DFT results

According to DFT-PBEsol, monoclinic SnGe$_{7}$ [#8] (biaxially strained by +1% in the (001) plane) has an average volume per atom of 24.5 Å³ per atom.
At the DFT-PBE level, monoclinic Li$_{6}$LaYAs$_{4}$ [#10] shows a ⟨d$_{NN}$⟩ (As site, 10-fold coordination) of 2.857 Å.
At the SevenNet-0 (machine-learned potential) level, tetragonal Ni$_{2}$MnIn [#131] shows a G$_{H}$ of 26.30 GPa, a VRH Young's modulus of 73.92 GPa, a frequency of the highest optical mode at Γ in the computed cell of 236.3 cm-1, a total-energy difference E − E(ordered Fm$\bar{3}$m) of 60.50 meV per atom, a ν$_{H}$ of 0.405 and a longitudinal wave velocity of the polycrystalline aggregate of 4.412 km/s.
According to DFT (LDA), face-centered cubic cobalt metal has a magnetization M of 1.55 μ_B/atom. In the lab, it shows a saturation moment per atom of 1.7 μB (fcc, approximate value).
According to PET-OMAD-S+D3(BJ) (machine-learned potential), chalcopyrite magnesium silicon nitride (uniaxially strained by +2% along [110]) has an elastic strain energy of 2.107 meV per atom and an axial stress under uniaxial loading (tensile positive) of 3.177 GPa.
According to DFT (r2SCAN), calcite-type InBO3 [R-3c] has a computed direct band gap of 4.037 eV.
At the DFT-PBE level, orthorhombic HfTiZr$_{2}$Se$_{8}$ [#21] shows an enthalpy of formation of -1.12 eV per atom.
According to DFT (LDA), rhombohedral ScBiFe$_{2}$O$_{6}$ [#146] has an a-axis lattice constant of 5.232 Å, a length of lattice vector c of 13.38 Å, a theoretical density of 7.247 g/cm3, a mean NN distance of 1.966 Å, a smallest first-neighbour distance of bismuth of 2.302 Å and a distance from bismuth to the furthest atom in its first coordination sphere of 2.407 Å.
According to GW (G0W0 from LDA), tetragonal Mg$_{2}$SSe [#115] (biaxially strained by +2% in the (001) plane) has a computed band gap of 4.10 eV.
According to SevenNet-0 (machine-learned potential), Mg4GeSiO8 [I-4] has a min. optical phonon freq. at Γ (imag. as negative) of 115.1 cm-1.
According to DFT-PBEsol, rhombohedral Cr$_{2}$AlNbTe$_{6}$ [#146] has an a-axis lattice constant of 6.946 Å, a length of lattice vector c of 17.02 Å, a theoretical density of 6.930 g/cm3 and a mean NN distance of 2.685 Å.
At the r²SCAN+rVV10 level, monoclinic WPtS$_{4}$ [#10] shows a smallest first-neighbour distance of tungsten of 2.384 Å and a distance from tungsten to the furthest atom in its first coordination sphere of 2.428 Å.